Simulation summary

Mn2NiAu [P4/mmm], (110) surface, 4.2 Å film by DFT (PBE) -> magnetic moment per atom 2.3 μ_B/atom
RhCo3 intermetallic [P-6m2] by revPBE -> magnetic moment per atom 1.4 μ_B/atom